DFT results

- CaI8Pb3 (P-3m1): PET-MAD-S 1.6+D3(BJ) (machine-learned potential) stiffness matrix element C44 4.91 GPa, maximum zone-centre phonon frequency ω_max of the modelled cell 177.7 cm-1, enthalpy of mixing ΔH_mix from the P-3m1 end members PbI2 and CaI2 -3.463 meV per atom, Poisson's ratio from the Hill-averaged bulk and shear moduli 0.288
- C2N3Ti5 (C2/m): PET-OMAD-S (machine-learned potential) E_form -1.6 eV per atom
- ClLuPSc (R3m), (11-20) surface plane, 7.6 Å thick film: DFT-PBEsol WF 3.2 eV
- AuCoPb4 (I422), (100) surface plane, 6.9 Å thick film: DFT-PBEsol (remark: doubtful: it includes the strain energy of another functional's geometry) specific surface energy 0.5 J m-2
- Al3Li, (100) thin film, about 10 Å thick, with magnesium in place of the outermost aluminum: DFT-PBE average nearest-neighbor distance 2.804 Å, z_max − z_min of the atomic positions 8.764 Å, nearest-neighbor distance between a substituted site and the rest of the film 2.766 Å
- C2Ge2PbSi3 (Cmm2): DFT-PBE E_form 0.4 eV per atom
- AlN2W (P3m1): PET-OMat-S (machine-learned potential) bulk modulus 235 GPa
- HgO8SSeZn (Pm), neutral interstitial hydrogen (H_{i}), relative to the pure elements, supercell of 24 atoms: DFT-PBEsol formation enthalpy -0.2 eV